DFT results

Within HSE06 on r2SCAN geometries, an O atom (bonded to 1 In, 2 Ga and 1 Zn; 2.73 Å from the defect) at an O vacancy holding two H (charge 0; as two H on metals; the missing O was bonded to 2 In, 1 Ga and 1 Zn; nearest metals In at 2.1 Å, Zn at 2.2 Å, Ga at 2.3 Å, In at 2.6 Å and Zn at 3.0 Å) in InGaZnO4 in the amorphous state (remark: such values missed their lab check; a learned potential made the glass) is found to have an electric quadrupole coupling constant C_Q of the O-17 nucleus of -3.06 MHz.